(101)-oriented α-cristobalite SiO2 with a single-silanol surface concentration of 4.9 × 10¹⁴ cm⁻², C atom (in C9H24HfN3; bonded to 3 H and N; one of 3 alike) of the adsorbed product of the step O-H* + Hf(NEtMe)4 → O-Hf(NEtMe)3* + HNEtMe, coverage 0.61 per nm² by PBEsol ΔSCF on r2SCAN+rVV10 geometries (remark: its lab check passed, but had no case like this; the product may have lower forms) → core-level C 1s binding energy (from the vacuum level of the adsorbate-free surface, calibrated to one measured line) 290.49 eV